tetragonal Ge2 Hf1 O8 Ti1 [I-4], P = 2 GPa
functional: DFT-LDA
average volume per atom: 9.5 Å³/atom

tetragonal CuAu₂Zn intermetallic [P4/mmm]
functional: MACE-MPA-0 (machine-learned potential)
average volume per atom: 15.6 Å³/atom

trigonal tantalum niobium titanium carbide TaNb₂TiC₄ [P3m1]
functional: DFT (r2SCAN)
calculated bandgap: 0.00 eV

tetragonal Ba1 Ge1 P2 [I-42d]
functional: evGW0@r2SCAN
calculated lowest direct band-gap energy E_dir: 1.447 eV

monoclinic In₂S₃ (diindium trisulfide) [C2/m]
functional: DFT-LDA
remark: doubtful: it includes the strain energy of another functional's geometry
enthalpy of formation: -0.64 eV atom⁻¹
experimental value: In2S3 (I41/amd): formation enthalpy = -356 kJ/mol, or -0.738 eV/atom

tetragonal WPtNi intermetallic [P4/nmm]
functional: PET-OMat-S (machine-learned potential)
remark: without LO-TO splitting
maximum zone-center phonon frequency (no LO-TO splitting): 242 1/cm

orthorhombic lanthanum ruthenium phosphide La₂RuP [Amm2]
functional: DFT (r2SCAN)
electrical resistivity at 300 K: 124.4 uOhm cm

tetragonal Br5 K2 Mo1 O1 [I4mm]
functional: DFT-LDA
calculated bandgap: 0.23 eV